Formula  System  Functional  Remark  Result
ligand-exchange equilibrium [Ni(H2O)6]²⁺ + C4H13N3 ⇌ [Ni(C4H13N3)(H2O)3]²⁺ + 3 H2O in water  ligand, in any protonation state: diethylenetriamine  LC-ωPBE-D3(BJ)/SMD//B3LYP-D4 with no outer waters  the same calculation in ωB97M-V/SMD missed its lab check; the method's mean absolute error on like measurements is 8.8 log units  log stability constant (log₁₀ K) at 25 °C 25.6
the aqueous equilibrium [Fe(H2O)6]²⁺ + NH2OH ⇌ [Fe(NH2OH)(H2O)5]²⁺ + H2O  ligand, in any protonation state: hydroxylamine  ωB97M-V/C-PCM//B3LYP-D4 with no outer waters  the same calculation in ωB97M-V/SMD missed its lab check  log stability constant (log₁₀ K) at 25 °C 1.2
aqueous complex formation ([Pt(H2O)4]^2+ + C2H2N3^- = [Pt(C2H3N3)(OH)(H2O)2]^+ + H2O)  ligand, in any protonation state: 1,2,4-triazole  ωB97M-V/SMD//B3LYP-D4 with 12 explicit outer waters  this method missed its lab check; the method's mean absolute error on like measurements is 1.8 log units  log stability constant (log₁₀ K) at 25 °C 17.5; standard Gibbs energy of reaction (ΔrG°) at 25 °C -100.0 kJ/mol
aqueous-phase ligand exchange equilibrium [In(H2O)6]³⁺ + C2H3N ⇄ [In(C2H3N)(H2O)5]³⁺ + H2O  ligand, in any protonation state: acetonitrile  PBE0-D3(BJ)/SMD//B3LYP-D4 with no outer waters  the same calculation in ωB97M-V/SMD missed its lab check; the method's mean absolute error on like measurements is 8.8 log units  log stability constant (log₁₀ K) at 25 °C -0.8
reaction [Fe(H2O)6]³⁺ + H2P2O7²⁻ ⇌ [Fe(H2P2O7)(H2O)4]⁺ + 2 H2O in aqueous solution  ligand, in any protonation state: pyrophosphate  ωB97M-V/SMD//B3LYP-D4 with no outer waters  this method missed its lab check; the method's mean absolute error on like measurements is 8.1 log units  log stability constant (log₁₀ K) at 25 °C 23.6; standard Gibbs energy of reaction (ΔrG°) at 25 °C -134.6 kJ/mol
aqueous-phase ligand substitution [Ga(C2H4NO2)(H2O)4]²⁺ + C2H4NO2⁻ → [Ga(C2H4NO2)2(H2O)2]⁺ + 2 H2O  ligand, in any protonation state: glycinate  ωB97M-V/SMD//B3LYP-D4 with no outer waters  this method missed its lab check; the method's mean absolute error on like measurements is 8.1 log units  log stability constant (log₁₀ K) at 25 °C 19.7; standard Gibbs energy of reaction (ΔrG°) at 25 °C -112.6 kJ/mol
substitution of NH3 for H2O in aqueous [Mn(NH3)5(H2O)]²⁺ to form [Mn(NH3)6]²⁺  -  PBE0-D3(BJ)/SMD//B3LYP-D4 with no outer waters  the same calculation in ωB97M-V/SMD missed its lab check; the method's mean absolute error on like measurements is 8.8 log units  log stability constant (log₁₀ K) at 25 °C 1.5
the aqueous equilibrium [Cu(H2O)6]²⁺ + C7H5N2⁻ ⇌ [Cu(C7H6N2)(OH)(H2O)3]⁺ + 2 H2O  ligand, in any protonation state: benzimidazole  r²SCAN-D4/SMD//B3LYP-D4 with 12 explicit outer waters  the same calculation in ωB97M-V/SMD missed its lab check; the method's mean absolute error on like measurements is 1.9 log units  log stability constant (log₁₀ K) at 25 °C 12.4
the aqueous equilibrium [Ir(NH3)2(H2O)4]³⁺ + NH3 ⇌ [Ir(NH3)3(H2O)3]³⁺ + H2O  -  PBE0-D3(BJ)/SMD//B3LYP-D4 with no outer waters  the same calculation in ωB97M-V/SMD missed its lab check; the method's mean absolute error on like measurements is 8.8 log units  log stability constant (log₁₀ K) at 25 °C 15.1
aqueous equilibrium [AsCl3] + Cl⁻ ⇌ [AsCl4]⁻  -  r²SCAN-D4/SMD//B3LYP-D4 with no outer waters  the same calculation in ωB97M-V/SMD missed its lab check; the method's mean absolute error on like measurements is 8.8 log units  log stability constant (log₁₀ K) at 25 °C 3.9
the aqueous equilibrium [Mn(H2O)6]²⁺ + H3SiO4⁻ ⇌ [Mn(H3SiO4)(H2O)5]⁺ + H2O  ligand, in any protonation state: silicate  r²SCAN-D4/SMD//B3LYP-D4 with no outer waters  the same calculation in ωB97M-V/SMD missed its lab check; the method's mean absolute error on like measurements is 8.8 log units  log stability constant (log₁₀ K) at 25 °C 10.2
aqueous complex formation ([Pd(H2O)4]^2+ + NO3^- = [Pd(NO3)(H2O)3]^+ + H2O)  ligand, in any protonation state: nitrate  DLPNO-CCSD(T)/CBS//B3LYP-D4 plus ωB97M-V/SMD solvation with no outer waters  the same calculation in ωB97M-V/SMD missed its lab check; the method's mean absolute error on like measurements is 9.5 log units  log stability constant (log₁₀ K) at 25 °C 6.6
the aqueous equilibrium [Zn(H2O)6]²⁺ + SO3²⁻ ⇌ [Zn(SO3)(H2O)5] + H2O  ligand, in any protonation state: sulfite  PBE0-D3(BJ)/SMD//B3LYP-D4 with no outer waters  the same calculation in ωB97M-V/SMD missed its lab check; the method's mean absolute error on like measurements is 8.8 log units  log stability constant (log₁₀ K) at 25 °C 16.1
anation of [ZnF(H2O)5]⁺ by F⁻ to yield [ZnF2(H2O)4] and H2O in aqueous medium  -  PBE0-D3(BJ)/SMD//B3LYP-D4 with 12 explicit outer waters  the same calculation in ωB97M-V/SMD missed its lab check; the method's mean absolute error on like measurements is 2.2 log units  log stability constant (log₁₀ K) at 25 °C -0.8
the aqueous equilibrium [Zn(C3H2O4)(H2O)4] + C3H2O4²⁻ ⇌ [Zn(C3H2O4)2(H2O)]²⁻ + 3 H2O  ligand, in any protonation state: malonate  ωB97M-V/SMD//B3LYP-D4 with 12 explicit outer waters  this method missed its lab check; the method's mean absolute error on like measurements is 1.8 log units  log stability constant (log₁₀ K) at 25 °C 1.6; standard Gibbs energy of reaction (ΔrG°) at 25 °C -8.9 kJ/mol
ligand-exchange equilibrium [Co(C2H8N2)(H2O)4]²⁺ + C2H8N2 ⇌ [Co(C2H8N2)2(H2O)2]²⁺ + 2 H2O in water  ligand, in any protonation state: ethylenediamine  ωB97M-V/SMD//B3LYP-D4 with 12 explicit outer waters  this method missed its lab check; the method's mean absolute error on like measurements is 1.8 log units; a structure keeps a stray imaginary mode  log stability constant (log₁₀ K) at 25 °C 8.7; standard Gibbs energy of reaction (ΔrG°) at 25 °C -49.8 kJ/mol
the aqueous equilibrium [Al(H2O)6]³⁺ + C3H6NO2⁻ ⇌ [Al(C3H7NO2)(OH)(H2O)4]²⁺ + H2O  ligand, in any protonation state: β-alaninate  r²SCAN-D4/SMD//B3LYP-D4 with no outer waters  the same calculation in ωB97M-V/SMD missed its lab check; the method's mean absolute error on like measurements is 8.8 log units  log stability constant (log₁₀ K) at 25 °C 22.8
aqueous-phase ligand substitution [Ba(H2O)9]²⁺ + C5H7O2⁻ → [Ba(C5H7O2)(H2O)7]⁺ + 2 H2O  ligand, in any protonation state: acetylacetonate  r²SCAN-D4/SMD//B3LYP-D4 with no outer waters  the same calculation in ωB97M-V/SMD missed its lab check; the method's mean absolute error on like measurements is 8.8 log units  log stability constant (log₁₀ K) at 25 °C 5.8
the aqueous equilibrium [Ga(H2O)6]³⁺ + F⁻ ⇌ [GaF(H2O)5]²⁺ + H2O  -  ωB97M-V/SMD//B3LYP-D4 with no outer waters  this method missed its lab check; the method's mean absolute error on like measurements is 8.1 log units  log stability constant (log₁₀ K) at 25 °C 23.6; standard Gibbs energy of reaction (ΔrG°) at 25 °C -134.5 kJ/mol
complexation reaction [ZrCl3(H2O)4]⁺ + Cl⁻ → [ZrCl4(H2O)2] + 2 H2O in water  -  r²SCAN-D4/SMD//B3LYP-D4 with no outer waters  the same calculation in ωB97M-V/SMD missed its lab check; the method's mean absolute error on like measurements is 8.8 log units  log stability constant (log₁₀ K) at 25 °C 9.6
anation of [SnCl(H2O)3]⁺ by Cl⁻ to yield [SnCl2(H2O)2] and H2O in aqueous medium  -  r²SCAN-D4/SMD//B3LYP-D4 with 12 explicit outer waters  the same calculation in ωB97M-V/SMD missed its lab check; the method's mean absolute error on like measurements is 1.9 log units  log stability constant (log₁₀ K) at 25 °C -2.5
aqueous complex formation ([Co(H2O)6]^2+ + CHN4^- = [Co(CHN4)(H2O)5]^+ + H2O)  ligand, in any protonation state: tetrazolate  PBE0-D3(BJ)/SMD//B3LYP-D4 with 12 explicit outer waters  the same calculation in ωB97M-V/SMD missed its lab check; the method's mean absolute error on like measurements is 2.2 log units  log stability constant (log₁₀ K) at 25 °C 4.8
aqueous equilibrium [Fe(CN)3(H2O)3]⁻ + CN⁻ ⇌ [Fe(CN)4(H2O)2]²⁻ + H2O  ligand, in any protonation state: cyanide  ωB97M-V/SMD//B3LYP-D4 with no outer waters  this method missed its lab check; the method's mean absolute error on like measurements is 8.1 log units; a species may have a lower form  log stability constant (log₁₀ K) at 25 °C 6.4; standard Gibbs energy of reaction (ΔrG°) at 25 °C -36.4 kJ/mol
the aqueous equilibrium [Co(H2O)6]²⁺ + C4H2O4²⁻ ⇌ [Co(C4H2O4)(H2O)5] + H2O  ligand, in any protonation state: maleate  LC-ωPBE-D3(BJ)/SMD//B3LYP-D4 with no outer waters  the same calculation in ωB97M-V/SMD missed its lab check; the method's mean absolute error on like measurements is 8.8 log units  log stability constant (log₁₀ K) at 25 °C 10.5